DFT results

* gas-phase addition of SiH₂Cl₂ to WO₂Cl₂ to form WO(SiH₂ClO)Cl₃: r2SCAN-D4//ωB97X-D3(BJ) (remark: not checked against measurements) enthalpy of activation at 298 K (singlet pathway, from separated reactants) 38.8 kJ mol⁻¹